{"compound": "Ba4Sn2Sb5 (barium tin antimonide)", "space_group": "P2/m, monoclinic", "method": "PET-OMat-S (machine-learned potential)", "bulk modulus [GPa]": 32}
{"compound": "Ni4AgGa intermetallic", "space_group": "Cmmm, orthorhombic", "method": "GGA-PBEsol", "bulk modulus [GPa]": 189}
{"compound": "W2IrCo2Si4 (tungsten iridium cobalt silicide)", "space_group": "P3m1, trigonal", "method": "GGA-PBEsol", "bulk modulus [GPa]": 217}
{"compound": "CaIn2Sb (calcium indium antimonide)", "space_group": "P4/mmm, tetragonal", "system": "fixed CaIn2Bi cell", "method": "WC", "bulk modulus [GPa]": 33}